Computed values

| compound | case | method | remark | result |
|---|---|---|---|---|
| clean (110) surface of tungsten | reaction [C2H5S]* + Hf(NMe2)4 → NMe2* + [C2H5S]Hf(NMe2)3 (Hf(NMe2)4 = tetrakis(dimethylamido)hafnium) at a full inhibitor layer of diethyl sulfide (bound by Et2S → C2H5S* + C2H5*; 2.7 per nm²), less one molecule per cell,, surface cell area 1.48 nm², p = 10 Pa | transition-state theory on r²SCAN+rVV10 | not checked against measurements; from a constrained structure, not a true saddle; the products lie above the transition state; with estimated vibrations | log10 of the prefactor of the reaction from the adsorbed state in s⁻¹ (250 °C) 8.5; log10 of the rate constant of the reaction from the adsorbed state in s⁻¹ (250 °C) -3.4 |
| amorphous SiO2 with 4.1 OH/nm² | reaction [C5H9O2]* + MoO2Cl2 → Cl* + [C5H9O2]MoO2Cl at a full inhibitor layer of pivalic acid (bound by tBuCOOH + OH* → C5H9O2* + H2O; 2.8 per nm²), less one molecule per cell,, surface cell area 1.45 nm², p = 10 Pa | transition-state theory on r²SCAN+rVV10 | not checked against measurements; one patch of a glass that a learned potential made; the slab has a lower form; with estimated vibrations | log10 of the prefactor of the reaction from the adsorbed state in s⁻¹ (400 °C) 13.2; log10 of the rate constant of the reaction from the adsorbed state in s⁻¹ (400 °C) 0.5 |
| amorphous Si3N4 with 4.3 × 10¹⁴ F/cm² and 4.3 × 10¹⁴ NH/cm² | reaction Mo(CO)6 → MoC6O6* (in which the surface's Si-N bond parts), surface cell area 1.16 nm², p = 10 Pa | transition-state theory on r²SCAN+rVV10 | this method missed its lab check on sticking probabilities; its edge-sharing tetrahedra may be unusually reactive; one patch of a glass that a learned potential made; the slab has a lower form; with estimated vibrations | log10 of the prefactor of the reaction from the adsorbed state in s⁻¹ (250 °C) 13.1; log10 of the rate constant of the reaction from the adsorbed state in s⁻¹ (250 °C) -6.5 |
| clean (0001) surface of ruthenium | reaction MoO2Cl2 → MoOCl2* + O* at a full inhibitor layer of bis(dimethylamino)dimethylsilane (bound by SiMe2(NMe2)2 → SiC6H17N2* + ½ H2; 1.9 per nm²), surface cell area 1.57 nm², p = 10 Pa | transition-state theory on r²SCAN+rVV10 | not checked against measurements; from a constrained structure, not a true saddle; the adsorbed precursor is ionized, so this holds only at about one per cell; the inhibitors move aside, over an unknown barrier; the rate leaves out the wait in a deeper state, so may be far too fast; the top may be a constrained point on the way into the layer; with estimated vibrations | log10 of the prefactor of the reaction from the adsorbed state in s⁻¹ (400 °C) 12.2; log10 of the rate constant of the reaction from the adsorbed state in s⁻¹ (400 °C) 10.3 |